Computed values

MgO, fluorine-scandium pair (FO–ScMg), charge +1, spin 1/2, about C2v symmetry, nucleus: Mg with 6 O at 2.10 to 2.13 Å, 2.97 Å from the atom with the most spin, mean of 2 alike; PBEsol on HSE06 geometries (remark: the isotropic part lacks core polarization); isotropic part of the ²⁵Mg hyperfine tensor -3.04 MHz; ²⁵Mg axial hyperfine parameter b (A∥ = a + 2b) -0.15 MHz
c-BN, magnesium-silicon pair (MgB–SiB), charge +1, spin 1/2, about Cs symmetry, nucleus: Mg with 4 N at 1.82 to 1.85 Å, part of the defect, 1.84 Å from the atom with the most spin; HSE06 (remark: the isotropic part lacks core polarization); isotropic part of the ²⁵Mg hyperfine tensor 4.24 MHz; ²⁵Mg axial hyperfine parameter b (A∥ = a + 2b) -4.10 MHz